Task: estimate the PET-OMat-S+D3(BJ) (machine-learned potential) result for a free-standing 2D crystal of Bi4S2Sb2Te7 (P1) (1 layer).
Answer: cleavage energy 0.38 J/m2

Q: What does DFT-PBEsol give for Cd4Se3Te (Pm)?
A: The calculated widest gap near the Fermi level is 0.300 eV and the calculated gap between filled and empty levels is 0.300 eV.